We ran r²SCAN+rVV10//rev-vdW-DF2 on the decomposition of surface-bound SiHF3 to surface-bound SiHF2 and fluorine adatom on Mo(111) (remark: the same calculation in rev-vdW-DF2 missed its lab check; it probably has a faster way to split; the saddle is mainly another motion than the bond's breaking) and found that its activation energy (Ea) relative to the adsorbed reactant state is 0.14 eV and its transition-state energy relative to the gas-phase reactant is -0.35 eV.
When CHCC(a) → CH(a) + C2(a) on the ruthenium (0001) surface is calculated with RPBE//rev-vdW-DF2, the activation energy (Ea) relative to the adsorbed reactant state is 1.01 eV.
When hydrogen transfer to the surface (Si3H8* → SiH3SiHSiH3* + H*) on Si-terminated CoSi2(111) with an initial Si adatom density of 16.1 nm⁻² (slab cell with a surface area of 1.12 nm²) is calculated with RPBE//rev-vdW-DF2 (remark: the reactant is unbound in this method, so this means little), the activation energy (Ea) relative to the adsorbed reactant state is 0.66 eV.
We ran RPBE//rev-vdW-DF2 on the fragmentation Ta(NH)Cl(a) → TaCl(a) + NH(a) on (10-11)-oriented ε-TaN with nitrogen termination (remark: the saddle has no imaginary mode on a rigid slab) and found that its activation energy (Ea) relative to the adsorbed reactant state is 0.92 eV.
When the reaction Al(N(CH3)2)3Cl* → Al(N(CH3)2)2Cl* + N(CH3)2* on Al-terminated θ-CuAl2(001) is calculated with RPBE//rev-vdW-DF2, the activation energy (Ea) relative to the adsorbed reactant state is 0.51 eV.
We ran rev-vdW-DF2 on the elementary step SiClCH2CHCH2* → SiCH2CHCH2* + Cl* on the Ni-terminated (100) surface of δ-Ni2Si (axes b < a < c) (remark: this method missed its lab check) and found that its activation energy (Ea) relative to the adsorbed reactant state is 0.30 eV.
When the decomposition of surface-bound COOH to surface-bound CO2 and hydrogen adatom on Rh(111) is calculated with rev-vdW-DF2 (remark: this method missed its lab check), the activation energy (Ea) relative to the adsorbed reactant state is 0.96 eV.
We ran r²SCAN+rVV10//rev-vdW-DF2 on the formation of CN* and an adsorbed hydrogen atom from HCN* on silicon-terminated C49-type TiSi2(021) (Miller indices for a < c < b) (remark: the same calculation in rev-vdW-DF2 missed its lab check) and found that its activation energy (Ea) relative to the adsorbed reactant state is 1.04 eV and its transition-state energy relative to the gas-phase reactant is -0.98 eV.
When breakdown of CHNH2 already adsorbed on N/Ti-terminated TiN(100) into NH2* and CH* is calculated with r²SCAN+rVV10//rev-vdW-DF2 (remark: the same calculation in rev-vdW-DF2 missed its lab check), the activation energy (Ea) relative to the adsorbed reactant state is 0.96 eV.
We ran r²SCAN+rVV10//rev-vdW-DF2 on the reaction Ir(EtCp)(cod)* → Ir(cyclo[C(CHCH3)CHCHCHCH])(cod)* + H* on Ir(111) precovered with 3.7 NH per nm² (1.61 nm² cell, cod: 1,5-cyclooctadiene) (remark: the same calculation in rev-vdW-DF2 missed its lab check on clean surfaces' barriers; the search may have missed a lower arrangement of the layer) and found that its activation energy (Ea) relative to the adsorbed reactant state is 0.85 eV.
We ran RPBE//rev-vdW-DF2 on W(C2H5)F4(a) → WF4(a) + C2H5(a) on the tungsten (110) surface and found that its activation energy (Ea) relative to the adsorbed reactant state is 0.42 eV.
We ran optB88-vdW//rev-vdW-DF2 on the reaction CH3CH(CH3)NCCH2* → CH3CH(CH3)N* + CH2C* on Al/Ni-terminated NiAl(110) (remark: the same calculation in rev-vdW-DF2 missed its lab check) and found that its activation energy (Ea) relative to the adsorbed reactant state is 1.05 eV and its transition-state energy relative to the gas-phase reactant is -0.82 eV.
When CH2CH(ads) → C2H2(ads) + H(ads) on Si-terminated TaSi2(10-12) is calculated with r²SCAN+rVV10//rev-vdW-DF2 (remark: the same calculation in rev-vdW-DF2 missed its lab check), the activation energy (Ea) relative to the adsorbed reactant state is 0.80 eV.
We ran RPBE//rev-vdW-DF2 on SiF2I2(ads) → SiF2I(ads) + I(ads) on Si-terminated NiSi2(111) (remark: the reactant is unbound in this method, so this means little) and found that its activation energy (Ea) relative to the adsorbed reactant state is 0.48 eV.
When HCO* → CO* + H* on Al/Sc-terminated Al3Sc(111) is calculated with optB88-vdW//rev-vdW-DF2 (remark: the same calculation in rev-vdW-DF2 missed its lab check), the activation energy (Ea) relative to the adsorbed reactant state is 0.97 eV.
We ran r²SCAN+rVV10//rev-vdW-DF2 on the elementary step AlBrCl2* → AlBrCl* + Cl* on the Al-terminated (110) surface of γ-TiAl (remark: the same calculation in rev-vdW-DF2 missed its lab check; the slab's lower magnetic state isn't used) and found that its activation energy (Ea) relative to the adsorbed reactant state is 0.24 eV and its transition-state energy relative to the gas-phase reactant is -1.92 eV.
We ran r²SCAN+rVV10//rev-vdW-DF2 on the reaction BN* → B* + N* on Al/Co-terminated CoAl(110) (remark: the same calculation in rev-vdW-DF2 missed its lab check; the slab's lower magnetic state isn't used) and found that its activation energy (Ea) relative to the adsorbed reactant state is 1.44 eV.
We ran optB88-vdW//rev-vdW-DF2 on SiHN(CH3)2* → SiN(CH3)2* + H* on Ni/Si-terminated NiSi(111) (remark: the same calculation in rev-vdW-DF2 missed its lab check) and found that its activation energy (Ea) relative to the adsorbed reactant state is 0.78 eV.
When surface decomposition of SiHBr* to SiBr* + H* on the Si termination of tetragonal-phase WSi2(112) is calculated with optB88-vdW//rev-vdW-DF2 (remark: the same calculation in rev-vdW-DF2 missed its lab check; the surface itself rearranges; the barrier may be too low, as DFT didn't follow the whole path), the activation energy (Ea) relative to the adsorbed reactant state is 0.62 eV.
We ran r²SCAN+rVV10//rev-vdW-DF2 on the reaction AlHF* → AlF* + H* on Al/Ir-terminated IrAl(110) (remark: the same calculation in rev-vdW-DF2 missed its lab check; a bond is so stretched that an adsorbate may be little more than its pieces) and found that its activation energy (Ea) relative to the adsorbed reactant state is 0.15 eV.
When the elementary step SiCl4* → SiCl3* + Cl* on the Si-terminated (011) surface of IrSi (axes b < a < c) is calculated with RPBE//rev-vdW-DF2 (remark: the reactant is unbound in this method, so this means little), the activation energy (Ea) relative to the adsorbed reactant state is 1.10 eV.
When SiHN(C(CH3)(NCH3))(CH3)* → SiN(C(CH3)(NCH3))(CH3)* + H* on the Ru/Si-terminated (110) surface of CsCl-type RuSi is calculated with optB88-vdW//rev-vdW-DF2 (remark: the same calculation in rev-vdW-DF2 missed its lab check), the activation energy (Ea) relative to the adsorbed reactant state is 1.49 eV.
When the elementary step MoH2* → MoH* + H* on β-Mo2N(001) (Mo/N termination) is calculated with rev-vdW-DF2 (remark: this method missed its lab check), the activation energy (Ea) relative to the adsorbed reactant state is 0.70 eV.
When C–H bond cleavage of C5H6* to C5H5* and H* over Al-terminated Al3Ti(110) is calculated with optB88-vdW//rev-vdW-DF2 (remark: the same calculation in rev-vdW-DF2 missed its lab check), the activation energy (Ea) relative to the adsorbed reactant state is 0.78 eV and the transition-state energy relative to the gas-phase reactant is -0.09 eV.